First-principles data

1. clean monoclinic ZrO₂(1̄11), ordered monolayer of the phosphonic acid C6H7O3P (R-PO(OH)2 → RPO3H* + H*, R = phenyl, H* on a surface anion), 2.25 × 10¹⁴ molecules/cm², 1 per cell: r²SCAN+rVV10 on rev-vdW-DF2 geometries (remark: this kind of calculation missed its lab check; such changes were mostly too negative; protons moved, so the layer isn't quite the equation's product) coating-induced vacuum level shift without band bending -1.17 eV
2. single Mo adatom on the W(110) surface alloy with 25 at.% Ge in the outermost layer: RPBE (remark: the same calculation in r2SCAN+rVV10 missed its lab check on metal adatoms; the adatom is metastable, as it's lower once it enters or rearranges the surface; the added element's arrangement is assumed) Ead, free-atom reference (negative for exothermic adsorption) -4.222 eV
3. bare Ru(0001), reaction MoOF4 → MoOF3* + F*, 1.01 nm² cell, gas at 10 Pa: transition-state theory on r²SCAN+rVV10 (remark: this method missed its lab check on sticking probabilities; a higher saddle may lie on the way; the adsorbed molecule has a nearly broken bond; the product can fall back, so it assumes a further step that takes 1 s) log10 of the net rate per site in s⁻¹ at 150 °C, ignoring competing reactions 2.5, log10 of the net rate per site in s⁻¹ at 250 °C, ignoring competing reactions 2.2, log10 of the net rate per site in s⁻¹ at 350 °C, ignoring competing reactions 1.9, log10 of the net rate per site in s⁻¹ at 450 °C, ignoring competing reactions 1.7
4. amorphous SiO₂ with 4.1 OH per 100 Å² of surface, reaction O-[C4H12NSi]* + Hf(OtBu)4 → O-Hf(OtBu)3* + [C4H12NSi]OtBu (Hf(OtBu)4 = tetrakis(tert-butoxo)hafnium) at a full inhibitor layer of bis(dimethylamino)dimethylsilane (bound by SiMe2(NMe2)2 + H* → SiC4H12N* + C2H7N; 2.1 per nm²), less one molecule per cell,, A = 1.45 nm² per cell: r²SCAN+rVV10 (remark: not checked against measurements; one patch of a glass that a learned potential made; the reference layer relaxed to a lower form; the slab has a lower form) energy of the adsorbed products relative to the separated reactants -0.17 eV, reaction energy including product desorption, relative to the separated reactants 0.24 eV
5. copper dialuminide (I4/mcm), iodine trapped by the copper vacancy, I with 3 Cu and 10 Al neighbors, one Al leaving its site to form the antisite Al_Cu: RPBE on rescaled r²SCAN geometries (remark: not checked against measurements; the small cell strains the interstitial, raising its energy) vacancy trapping energy of interstitial iodine neglecting zero-point energy (positive when trapping is favorable) 1.86 eV, trapping energy of interstitial iodine at the vacancy (positive if trapping is favourable, including r2SCAN zero-point energy) 1.85 eV
6. bare W(110) vs. amorphous Si₃N₄ (4.3 nm⁻² NH₂, 4.3 nm⁻² NH), initial uptake of bis(diethylamino)silane after the inhibitor (dimethylamino)trimethylsilane (100 Pa; a layer with a one-molecule gap in each cell wherever it stays), precursor pressure of 10 Pa: transition-state theory on optB88-vdW//r²SCAN+rVV10 (no better than guessing on published processes) (remark: r2SCAN+rVV10 missed its lab check on sticking probabilities; first steps on ideal surfaces, not a film's selectivity; one patch of a glass that a learned potential made; the slab has a lower form; this approach missed its lab check on selectivity; uptake on W(110) may be too high) log10(R_W(110)/R_Si₃N₄) for uptake at 150 °C 11.4, log10(R_W(110)/R_Si₃N₄) for uptake at 250 °C 10.7, log10(R_W(110)/R_Si₃N₄) for uptake at 350 °C 10.1
7. ordered Hf₀.₅Zr₀.₅O₂ (Pc), hafnium–oxygen divacancy (V(Hf)–V(O)), chemically ordered alloy, most stable configuration at every charge state: HSE06 (remark: not checked against measurements) relaxation volume of the defect with charge -2, electron chemical potential at the VBM 6.0 Å^3, relaxation volume in charge state -2 with the Fermi level at the conduction band minimum 2.5 Å^3, dΔE_f/dε for (001) in-plane biaxial strain (positive in tension), q = -2, εF = 0 at the VBM -9 meV/%, formation energy change per unit tensile strain under [100] uniaxial stress, q = -2, EF at the valence band maximum 25 meV/%
8. uncovered (111) face of rhodium, C atom (bonded to O and Co, and to Rh of the surface; one of 2 alike) of intact adsorbed dicobalt hexacarbonyl tert-butylacetylene, areal coverage of 1.01 per square nanometer: RPBE ΔSCF on r²SCAN+rVV10 geometries (remark: its lab check passed, but had no case like this; at best metastable, as a reacted form is lower) C 1s BE (vs. EF, one-point calibration to experiment) 285.45 eV